DFT results

Formula	Symmetry	Case	Theory	Remark	Result
(110)-oriented Ba₄Ti₃O₁₀ surface	#42	half a layer of O termination above half a layer of O, BaO, Ti, half a layer of O and BaO, from the bulk band edges	DFT (r2SCAN)	-	ionization energy 5.6 eV
(201̄)-oriented W₂As₃ surface	#12	As termination above W	DFT (r2SCAN)	-	work function 5.4 eV
Ag₄HgGe₂S₇	#9	point defect Va_Ge, site 4a at 0.35 0.33 0.78	r2SCAN with HSE06 band edges	further charges may be stable	unpaired-spin count for q = +2 0.00; unpaired-spin count for q = +1 1; unpaired-spin count for q = 0 0.00; unpaired-spin count for q = -2 0.00
(100)-oriented Y₂PtSn surface	#11	Y termination above Y and PtSn	DFT (r2SCAN)	-	Δz of surface Y (positive away from the slab center) -0.24 Å
AgAlGe₂O₆	#15	point defect Mg_Al	r2SCAN with HSE06 band edges	further charges may be stable	zero-phonon line (ZPL) for electron capture at q = 0 1.73 eV; relaxation energy for electron capture in charge state 0 0.87 eV; mean phonon energy of the q → q − 1 electron-capture transition with q = 0 63 meV; lower limit on the Huang–Rhys factor for electron capture by a center of charge 0 13.8; classical CC-diagram barrier to nonradiative electron trapping by a defect of charge 0 0.21 eV; luminescence peak if a centre of charge 0 captures an electron radiatively 0.86 eV
(0001)-oriented Ti₂CS surface	#194	half a layer of S termination above Ti	DFT (r2SCAN)	-	surface energy 1.7 J m⁻²
Hf3ZrO8	P1	interstitial H, in the growth that favours it most	r2SCAN with HSE06 band edges	-	defect formation energy at the valence band maximum (q = +1) -1.78 eV; defect formation energy at the valence band maximum (q = -1) 5.94 eV
(0001)-oriented SrMnSeO₆ surface	#149	half a layer of Sr termination above 3 O	r2SCAN+U	-	sphere-integrated magnetic moment of the topmost manganese atoms 2.55 μ_B